Ni5PdS4 (space group C2), spin-orbit: if heavy
functional: phonons alone in r²SCAN, at 300 K
phonon-limited electrical resistivity at 300 K (r2SCAN, including any spin-orbit correction): 38.66 μΩ-cm
conduction-electron mean free path at 300 K calculated with r2SCAN plus any correction for spin-orbit interaction: 8.1 nm